RuNiGe4(11-20) slab (R-3m), d_slab = 6.1 Å
functional: GGA-PBE
remark: doubtful: it includes the strain energy of another functional's geometry
surface energy σ: 0.8 J/m^2

Na2LiNi3O6 (P-1), (001) surface, 6.2 Å film
functional: PET-OMat-S (machine-learned potential)
surface energy σ: 0.5 J/m^2

MnP-type PdSn(100) slab, d_slab = 12.3 Å
functional: PET-OMat-S (machine-learned potential)
surface energy σ: 1.0 J/m^2

CoNiSi4(101) slab (P4/mmm), d_slab = 6.2 Å
functional: GGA-PBE
remark: doubtful: it includes the strain energy of another functional's geometry
surface energy σ: 1.3 J/m^2